Computed values

Mg4Cu3 (P6/mmm) by DFT-r2SCAN => volume-normalised absorption cross-section of a small spherical particle in water over 400–700 nm 13 μm²/μm³, volume-normalised absorption cross-section of a small spherical particle in water over 700–1350 nm 1.7 μm²/μm³
ordered Cs0.375Rb0.5Na0.125Cl (R-3m) by r2SCAN+rVV10 => absolute value of the nuclear quadrupole coupling constant of sodium 0.336 MHz, highest NQR transition frequency for Na 0.168 MHz
C4H6ON2S2 (P-1) by r2SCAN+SOC => valence-band spin splitting 0.00 meV, α (VB spin splitting) 0.00 eV Å, SOC-induced conduction-band spin splitting 0.00 meV, spin-splitting parameter α of the conduction band 0.00 eV Å
Rb2HgIn2I6 (P-1) by r2SCAN+rVV10 => electric field gradient (EFG) Vzz at rubidium nuclei -1.58 ×10²¹ V/m², rubidium electric field gradient (EFG) asymmetry parameter 0.43, absolute value of the nuclear quadrupole coupling constant of rubidium 5.10 MHz, highest NQR transition frequency for Rb 2.63 MHz, electric field gradient (EFG) Vzz at indium nuclei -15.8 ×10²¹ V/m², indium electric field gradient (EFG) asymmetry parameter 0.18
Mg4Rh5Sn (P4/mmm) by DFT-r2SCAN => ωp 5.27 eV, RMS Fermi velocity 7.16 ×10⁵ m/s, figure of merit ρ0λ 13.1 ×10⁻¹⁶ Ω m², minimum plasma frequency 3.94 eV, maximum plasma frequency 5.82 eV, resistivity–mean free path product along the best axis 10.5 ×10⁻¹⁶ Ω m²
Sc4PdAl3 (P4/mmm) by DFT-r2SCAN => mean Bader effective charge QB of Sc 1.38 e, mean Bader effective charge QB of Pd -1.77 e, mean Bader effective charge QB of Al -1.25 e
Rb4CaU3O12 (Im-3m) by DFT-r2SCAN => electric field gradient (EFG) Vzz at rubidium nuclei 1.62 ×10²¹ V/m², rubidium electric field gradient (EFG) asymmetry parameter 0.00, absolute value of the nuclear quadrupole coupling constant of rubidium 5.24 MHz, highest NQR transition frequency for Rb 2.62 MHz, electric field gradient (EFG) Vzz at calcium nuclei 0.00 ×10²¹ V/m², electric field gradient (EFG) Vzz at uranium nuclei 31.0 ×10²¹ V/m²
Mg6RuTe2 (P-62m) by DFT-r2SCAN => interband ε2 at 3 eV 17, interband ε2 at 5 eV 10
ZnGeO3 (C2/c) by DFT-r2SCAN => elastic stiffness C46 23.3 GPa
Y3Ag4SnS8 (R-3m) by DFT-r2SCAN => rigidity modulus 20.5 GPa, modulus of elasticity 56.0 GPa, ν 0.37, volumetric mass density 5.25 g/cm3, incompressibility K 68.8 GPa, universal anisotropy 1.8
Ga6Ge5 (R-3c) by DFT-r2SCAN => nearest-neighbour Ge–Ge distance 2.45 angstrom, Ga–Ge nearest-neighbor distance 2.50 angstrom
Sr2MgCrN4 (Pmmn) by DFT-r2SCAN => mh* (∥ b) 1.3 m0, hole effective mass along the c axis 2.3 m0, hole eff. mass (a direction) 3.7 m0
Na4CrO4 (P-1) by r2SCAN+U => elastic stiffness C44 26.3 GPa, elastic stiffness C55 26.7 GPa, elastic stiffness C66 32.3 GPa, elastic stiffness C14 2.6 GPa, elastic stiffness C15 8.3 GPa, elastic stiffness C16 0.2 GPa
Sc3RuGe3 (C2/m) by DFT-r2SCAN => electric field gradient (EFG) Vzz at ruthenium nuclei -3.39 ×10²¹ V/m², ruthenium electric field gradient (EFG) asymmetry parameter 0.80, absolute value of the nuclear quadrupole coupling constant of ruthenium 37.7 MHz, highest NQR transition frequency for Ru 10.3 MHz
K2CuCoCl6 (P-1) by r2SCAN+U => Cu–Cl nearest-neighbor distance 2.29 angstrom, Co–Cl nearest-neighbor distance 2.36 angstrom, K–Cl nearest-neighbor distance 3.22 angstrom
YCoNi (P-6m2) by DFT-r2SCAN => electronic DOS at the Fermi energy 0.24 per eV per atom